We ran DFT-r2SCAN on P migration by the interstitial mechanism in Ni2Al3 [P-3m1] (at rest P takes a site of Al and pushes that atom out, at the highest saddle for diffusion within the (001) plane, P next to 3 Ni and 6 Al, host Al displaced off the lattice sites) and found that its partial charge on phosphorus from Bader analysis is -1.51 e and its phosphorus atomic volume V from Bader partitioning is 19.6 Å^3.
When P hopping between interstitial positions in hexagonal NbSi2 (niobium disilicide) [P6222, no. 180] (P kick-out mechanism on the Si sublattice, rate-limiting saddle for three-dimensional diffusion, 4 Si and 4 Nb around P, host Si relaxed off-site) is calculated with DFT-r2SCAN, the partial charge on phosphorus from Bader analysis is -1.90 e and the phosphorus atomic volume V from Bader partitioning is 16.8 Å^3.
We ran DFT-r2SCAN on P hopping between interstitial positions in tetragonal RuO2 (ruthenium oxide) [P42/mnm, no. 136] (rate-limiting transition state for 3D diffusion, P adjacent to 5 O) (remark: run without spin, though r2SCAN would give the crystal moments) and found that its partial charge on phosphorus from Bader analysis is 3.16 e and its phosphorus atomic volume V from Bader partitioning is 4.0 Å^3.
When the Cd-Si pair (Cd_Ga–Si_Ga) in GaP (gallium(III) phosphide) (charge state 0) is calculated with DFT-r2SCAN, the Bader charge of one P atom 4.2 Å from the defect center is -0.80 e, the average Bader charge of 4 Ga atoms 5.1 Å from the defect center is 0.80 e and the Bader charge of one Ga atom 5.8 Å from the defect center is 0.80 e.
We ran DFT-r2SCAN on the Al-P pair (Al_Si–P_Si) in 4H-carborundum (4H polytype, charge 0, on the Si site with 4 C at 1.88 to 1.89 Å, atom: P with 4 C at 1.77 to 1.83 Å, part of the defect) and found that its ground-state Bader charge of P is 2.36 e.